Computed values

At the r2SCAN meta-GGA level, a Ga atom (with a share of the trapped electrons; neighbours O at 1.91, 1.91 and 2.05 Å; nearest metal Ga at 2.47 Å; 2.55 Å from the defect) at interstitial H (charge -1; as a hydroxyl; nearest metals Ga at 2.3 Å, Zn at 2.4 Å, Ga at 2.6 Å, Ga at 3.1 Å and Zn at 3.2 Å) in amorphous ternary oxide containing gallium and zinc in a mole ratio of 5 to 1 (remark: a learned potential made the glass; metals trap two of the electrons) shows a gain of s electrons in the atom's sphere (relative to the same atom without the defect) of 0.17.
At the r2SCAN meta-GGA level, an In atom (with a share of the trapped electrons; neighbours O at 2.15, 2.20, 2.33 and 2.57 Å; nearest metal In at 2.88 Å; 3.06 Å from the defect) at interstitial H (charge -1; as a hydroxyl; nearest metals Ga at 2.4 Å, Ga at 2.8 Å, Zn at 2.8 Å, In at 2.9 Å and In at 3.1 Å) in amorphous In-Ga-Zn oxide (In:Ga:Zn = 2:3:1) (remark: a learned potential made the glass; it may ionize in a larger cell; metals trap two of the electrons, and in HSE06 such forms are almost never as stable as charge +1; includes a lasting rearrangement of the glass) shows a gain of s electrons in the atom's sphere (relative to the same atom without the defect) of 0.25.